gamma-Ge3N4 (#227) | DFT-HSE06 | computed width of the largest electronic gap close to E_F: 3.445 eV | computed HOMO-LUMO gap: 3.445 eV
ordered Ta0.75Nb0.25Ru (#123), substitutional Ni impurity at the Ru site (Ni(Ru)) (site 1 of 4), 6.25% Ni | DFT-PBEsol | density of states within about 0.4 eV of the Fermi energy: 0.854 states/eV per atom
(10-10) Hf3Pt2NiAl3 surface (#189), 6.1 Å film | DFT-HSE06 (remark: doubtful) | density of states within about 0.2 eV of the Fermi energy: 0.583 states/eV per atom
TaCoNi2 (#119) | DFT-HSE06 | density of states within about 0.2 eV of the Fermi energy: 0.450 states/eV per atom | Fermi velocity averaged over the Fermi surface: 4.794 10⁵ m/s
SrPtGa (#194), substitutional Hg impurity at the Ga site (Hg(Ga)), 1 in 8 | DFT (LDA) (remark: doubtful: it includes the strain energy of another functional's geometry) | ΔE_sub: 0.34 eV
(010) Mg2Ag3In surface (#65), 13.9 Å film | DFT (LDA) | electron work function: 4.22 eV
Mg4NiZn (#69) | r²SCAN+SOC | density of states within about 0.4 eV of the Fermi energy: 0.389 states/eV per atom
ordered PtSe1.8Te0.2 (#156), neutral Se-on-Pt antisite defect (Se(Pt)) (site 3 of 5), 60-atom cell, from the pure elements | DFT-r2SCAN (remark: doubtful: it includes the strain energy of another functional's geometry) | formation energy: 2.13 eV
K2N2Cl (C2/m), (010) surface, 6.3 Å film | DFT-PBEsol | computed bandgap energy: 0.00 eV
(010) antipolar orthorhombic ZrO2 surface, 10.0 Å film | SevenNet-0 (machine-learned potential) | surface formation energy: 1.37 J/m² [observed: ZrO2 (monoclinic, P21/c): mean surface energy 1.9 J/m² (surface enthalpy, derived from experimental data)]
RhNiCu6 (#123) | DFT-PBEsol | density of states within about 0.4 eV of the Fermi energy: 0.801 states/eV per atom
Ca2NI (#194), neutral vacant N site (Va(N)), 32-atom cell, from the pure elements | DFT-r2SCAN | formation energy: 4.01 eV
ordered Zr2.5Ti0.5Zn2 (#123) | r²SCAN+rVV10 | ΔE_f: -0.24 eV/atom
Na2HgSnSe4 (I-4) | DFT-HSE06 | computed lowest direct bandgap: 1.986 eV | harmonic average of the effective mass of holes over crystal directions: 0.573 mₑ
HfSn3S4Se4 (#156) | revPBE0 | computed width of the largest electronic gap close to E_F: 2.153 eV | computed HOMO-LUMO gap: 2.153 eV
TiIrO4, (110)-cut slab, about 9 Å thick ({100} on the underlying tetragonal axes), with S for the outermost O | HSE12s | density of states within about 0.2 eV of the Fermi energy: 0.253 states/eV per atom
RuPt2Al4 (C2/m) | DFT-r2SCAN | a-axis length: 7.295 angstrom | b-axis lattice constant: 4.213 angstrom | c lattice constant: 7.280 angstrom | density: 9.434 g/cm³ | mean nearest-neighbour distance: 2.539 angstrom | average distance from Ru to its 14 nearest neighbors: 2.766 angstrom
(100) ordered Mg0.4Cd0.4Zn0.2S surface (#44), 8.0 Å film | DFT-PBEsol | EA: 3.91 eV
WPt4 (I4/m), (110) surface, 8.8 Å film | r²SCAN+D3(BJ)-ATM+SOC | density of states within about 0.2 eV of the Fermi energy: 0.815 states/eV per atom
SrScAgSSe2 (#63), neutral vacant Sc site (Va(Sc)), 36-atom cell | DFT-PBEsol | average outward displacement of the defect's nearest neighbors: 0.248 angstrom | displacement d_max of the most displaced host atom: 0.924 angstrom
SrCa5Zn6 (#65) | DFT-PBEsol | average volume per atom: 24.2 Å^3/atom
Cs2PaF7 (C2/c), neutral H interstitial, 40-atom cell | vdW-DF2 (remark: doubtful: differences from other cells or methods may come from unequal k-meshes, smearings or other settings) | largest local spin magnetic moment μ_spin: 0.383 μ_B
SnSi6C (#156) | MS-PBEl (remark: doubtful) | density of states within about 0.4 eV of the Fermi energy: 0.135 states/eV per atom
ordered Sr0.5Ca0.5UO4 (#10), neutral vacant U site (Va(U)) (site 1 of 2), 24-atom cell, from the pure elements | DFT-HSE06 (remark: doubtful: it includes the strain energy of another functional's geometry) | formation energy: 19.24 eV
Ca2Pt3Cu (R-3m), Mn substituting for Cu, 1 in 4 | HISS | density of states within about 0.4 eV of the Fermi energy: 0.347 states/eV per atom | spin polarisation near the Fermi level: 1.16 % | net spin magnetization integrated over the cell: 4.693 μ_B | largest local spin magnetic moment μ_spin: 4.415 μ_B
Mn6Co5Ge (Cmmm) | DFT-r2SCAN | magnetization M: 2.12 μ_B/atom
(100) Sr2CuO2ClI surface (#107), 7.9 Å film | BEEF-vdW | density of states within about 0.2 eV of the Fermi energy: 0.234 states/eV per atom
Sc5Pd4Al (#123) | MACE-MPA-0 (machine-learned potential) | ΔE_f: -0.81 eV/atom
Rb2PuO2Cl4 (#12), substitutional N impurity at the O site (N(O)), 25% N | DFT-PBEsol | net spin magnetization integrated over the cell: 3 μ_B | largest local spin magnetic moment μ_spin: 1.637 μ_B
Cr2TeO6, (001) film, about 9 Å thick, with S for the outermost O | PBEsol+SOC | largest local spin magnetic moment μ_spin: 2.688 μ_B | magnitude of the largest atomic orbital magnetic moment: 0.037 μ_B
Nb2MoReS8 (Imm2), Cl substituting for S (site 3 of 4), 1 in 16 | r²SCAN+D3(BJ) | a-axis length: 3.274 angstrom | b-axis lattice constant: 24.15 angstrom | c lattice constant: 5.613 angstrom | doped-site bond distance d_avg, averaged over the 3 nearest neighbours: 2.544 angstrom | ΔV_atom/V_atom: 0.344 %
Sr2CuAsO (P21/m) | DFT-PBEsol | bulk elastic modulus: 63 GPa